Computed values

[RPBE + Boltzmann transport] molybdenum cobalt boride (Mo2CoB2) (space group Immm, #71) (remark: the same calculation in r2SCAN missed its lab check): phonon-limited resistivity at 295 K (along a) = 21.5 μΩ cm, phonon-limited resistivity at 295 K (along b) = 16.9 μΩ cm, phonon-limited resistivity at 295 K (along c) = 28.1 μΩ cm, phonon-limited resistivity at 295 K (averaged over directions) = 21.2 μΩ cm